First-principles data

Crystal & Symmetry & Functional & Crystal density [g/cc] & ⟨d$_{NN}$⟩ [Å] & Cell length a [Å] & Unit-cell parameter c [Å] & ⟨d⟩ from the Cu site to its 10 NNs [Å] \\
\hline
SnIn$_2$Cu$_5$ & I4/mmm, #139 & r²SCAN & 8.852 & 2.737 & 6.572 & 5.787 & 2.768 \\